Computed values

We ran r²SCAN on intermetallic ScZrCoIr (No. 216) and found that its net magnetization is 0.26 Bohr magnetons per atom.
We ran r²SCAN on Sc₅As₂P₂ (No. 64) and found that its net magnetization is 0.23 Bohr magnetons per atom.
When the calcium ruthenium nitride Ca₈Ru₃N₈ (No. 12) is calculated with r²SCAN, the net magnetization is 0.00 Bohr magnetons per atom.
When the hafnium iron aluminum germanide Hf₃FeAl₃Ge₂ (No. 189) is calculated with r²SCAN, the net magnetization is 0.00 Bohr magnetons per atom.
We ran r2SCAN+U on Li2MnBr4 (Cmmm) and found that its net magnetization is 0.00 Bohr magnetons per atom.
When Li₆FeV₃(PO₄)₆ (No. 1) is calculated with r2SCAN+U, the net magnetization is 0.03 Bohr magnetons per atom.
When the thallium cerium indium bromide TlCeIn₂Br₆ (No. 146) is calculated with r2SCAN+U, the net magnetization is 0.10 Bohr magnetons per atom.
We ran r²SCAN on intermetallic PuPt₅ (No. 216) and found that its net magnetization is 0.00 Bohr magnetons per atom.
When the copper manganese selenide Cu₂MnSe₄ (No. 74) is calculated with r²SCAN, the net magnetization is 0.40 Bohr magnetons per atom.
We ran r²SCAN on the lanthanum iron nitride La₂FeN₂ (No. 139) and found that its net magnetization is 0.00 Bohr magnetons per atom.
When the potassium titanium sulfide K₃TiS₃ (No. 12) is calculated with r2SCAN+rVV10, the net magnetization is 0.00 Bohr magnetons per atom.
We ran r²SCAN on intermetallic Co₇Rh₃ (No. 12) and found that its net magnetization is 1.68 Bohr magnetons per atom.